## Co4 Cu1 Ga5 (P4/mmm)
r2SCAN results
lattice constant a: 2.872 Å
lattice constant c: 14.46 Å
volumetric mass density: 9.023 g/cm3
⟨d$_{NN}$⟩: 2.477 Å
minimum interatomic distance: 2.456 Å

## Hg1 Sb2 (P-3m1), Bi atom occupying a Sb lattice site, 5.56% Bi substitution
r2SCAN results
near-Fermi-level density of states (DOS, window half-width ≈ 0.4 eV): 0.312 states/eV per atom

## Ce$_{2}$S$_{3}$ (dicerium trisulfide), (001) film, thickness of about 8 Å, with substitution of the outermost S by O
PBEsol results
computed energy gap: 0.00 eV

## Be2 Hg1 Te4 Zn1(11-20) surface (P3m1), 4.2 Å thick film
HSE06 results
⟨d$_{NN}$⟩: 2.459 Å
slab thickness d between the centres of the outermost atoms: 3.130 Å
minimum interatomic distance: 2.347 Å

## Lu4 S4 Te3 (C2/m)
MACE-MPA-0 (machine-learned potential) results
formation energy: -1.66 eV atom⁻¹

## Sb4 Ta5(001) surface (I4/m), 5.3 Å thick film
HISS results
near-Fermi-level density of states (DOS, window half-width ≈ 0.2 eV): 0.566 states/eV per atom

## O7 Si2 Ti1 Y1 (C2), H atom occupying an O lattice site (site 2 of 4), 4.76% H substitution
r2SCAN results
total magnetization of the cell: 4 Bohr magnetons
maximum spin magnetic moment on a single atom: 1.238 Bohr magnetons

## Sc2PdAg (Fm-3m), (110) surface, 4.7 Å film
PBEsol results
surface formation energy: 1.23 J m-2

## α-La$_{2}$WO$_{6}$(010) surface, 8.8 Å thick film
r2SCAN results
IP: 6.58 eV

## Na1 P1 Rb2 (P6$_{3}$/mmc)
vdW-DF2 results
computed minimum direct energy gap: 0.199 eV

## Ba2CaRuO6 (Fm-3m)
r2SCAN results
remark: not the ground state
lattice constant a: 8.343 Å
volumetric mass density: 5.854 g/cm3
⟨d$_{NN}$⟩: 2.156 Å
Ba–neighbour distance averaged over the 12 closest atoms: 2.955 Å

## CuNb$_{2}$O$_{6}$ (copper(II) niobate) (P-1), (100) surface, 3.6 Å thick film
r²SCAN+D3(BJ) results
remark: not the ground state; doubtful: it includes the strain energy of another functional's geometry
surface formation energy: 0.80 J m-2